Calculated properties

Q: What does r2SCAN meta-GGA give for a substitutional Be impurity at the Sn site (BeSn) in IrSn (No. 164) (1 in 18)?
A: The lattice constant a is 3.920 angstrom, the lattice constant c is 5.682 angstrom, the avg. dopant–NN distance (6 neighbors) is 2.374 angstrom and the per-atom volume change ΔV/V0 is -2.641 %.

Task: estimate the r2SCAN meta-GGA result for a substitutional S impurity at the N site (SN) (site 3 of 4) in HfTi₅N₆ (No. 123) (1 in 24).
Answer: lattice constant a 3.061 angstrom, lattice constant c 13.00 angstrom, avg. dopant–NN distance (6 neighbors) 2.345 angstrom and per-atom volume change ΔV/V0 2.334 %

Task: estimate the r²SCAN+rVV10 result for Bi substituting for Se (site 1 of 4) in Sn3GeSe4 (Pm) (1 in 16).
Answer: lattice constant a 4.561 angstrom, b-axis length 4.049 angstrom, lattice constant c 11.50 angstrom, avg. dopant–NN distance (3 neighbors) 2.909 angstrom and per-atom volume change ΔV/V0 0.992 %

Q: What does r2SCAN meta-GGA give for In₄GaN₅ (No. 44)?
A: The lattice constant a is 3.453 angstrom, the b-axis length is 17.36 angstrom and the lattice constant c is 4.897 angstrom.

Task: estimate the r2SCAN meta-GGA result for a substitutional Ga impurity at the Au site (GaAu) in Ba₄SrAu (No. 11) (1 in 4).
Answer: lattice constant a 7.224 angstrom, b-axis length 8.696 angstrom, lattice constant c 10.55 angstrom and avg. dopant–NN distance (6 neighbors) 3.380 angstrom

Task: estimate the r2SCAN meta-GGA result for NbMoO₄ (No. 119).
Answer: lattice constant a 3.979 angstrom, lattice constant c 8.542 angstrom, calculated density 6.210 g/cm^3, mean nearest-neighbor separation 1.989 angstrom and shortest interatomic distance 1.989 angstrom

Task: estimate the r2SCAN meta-GGA result for ZrPd2Si2 (I4/mmm).
Answer: lattice constant a 3.933 angstrom and lattice constant c 10.21 angstrom

When GaSe (hexagonal (lamellar)) is measured, the density is 5.01 g/cm³.
Q: What does rev-vdW-DF2 give for gallium selenide (GaSe) (No. 63)?
A: The lattice constant a is 3.790 angstrom, the b-axis length is 6.561 angstrom, the lattice constant c is 16.09 angstrom, the calculated density is 4.936 g/cm^3, the mean nearest-neighbor separation is 2.469 angstrom and the mean interatomic distance between selenium and its 3 nearest neighbouring atoms is 2.486 angstrom.

Q: What does r2SCAN meta-GGA give for InAlAs₂ (No. 38)?
A: The lattice constant a is 16.02 angstrom, the b-axis length is 5.321 angstrom and the lattice constant c is 5.964 angstrom.

Task: estimate the GGA-PBEsol result for a (100) thin film of NiHfAs₂ (about 10 Å thick (on the ordered crystal's own axes)).
Answer: lattice constant a 3.786 angstrom, b-axis length 8.710 angstrom, mean nearest-neighbor separation 2.491 angstrom and height difference Δz between the highest and lowest atoms 7.971 angstrom

Q: What does HSE06 hybrid DFT give for Pb₂SSe (No. 65)?
A: The lattice constant a is 8.581 angstrom, the b-axis length is 12.15 angstrom and the lattice constant c is 8.585 angstrom.

Task: estimate the HSE06 hybrid DFT result for Cs₄Cl₃Br (No. 139).
Answer: lattice constant a 7.126 angstrom, lattice constant c 14.23 angstrom, calculated density 3.299 g/cm^3, mean nearest-neighbor separation 3.525 angstrom and shortest interatomic distance 3.468 angstrom